[r²SCAN] triclinic Bi7As9O24(010) in P1: surface energy = 0.12 J/m²
[r²SCAN] mullite-type Bi2Fe4O9(111): surface energy = 0.97 J/m²
[r²SCAN] hexagonal ZrAgZn(11-20) in P63/mmc: surface energy = 1.61 J/m²
[r²SCAN] monoclinic Sr4Zn2TaSbO10F2(10-1) in Cm: surface energy = 1.01 J/m²
[r²SCAN] V3Re4Al in I4/mmm, (101) surface: surface energy = 3.48 J/m²
[r²SCAN] rhombohedral Sc2Fe3Co(10-17) in R-3m: surface energy = 2.27 J/m²
[r²SCAN] Tl2Ba3O6 in I4/mmm, (100) surface: surface energy = 0.64 J/m²
[r²SCAN] hexagonal Pa2AlC(10-11) in P63/mmc: surface energy = 1.16 J/m²
[r²SCAN] Pt2CuB in P63/mmc, (10-11) surface: surface energy = 1.33 J/m²
[r²SCAN] hexagonal Re3N(0001) in P63/mmc: surface energy = 1.36 J/m²
[r²SCAN] D019 WCo3(20-21): surface energy = 2.99 J/m²
[r²SCAN+rVV10] orthorhombic CdSiP2 (cadmium silicon phosphide) in Pna21, (100) slab: surface energy = 0.85 J/m²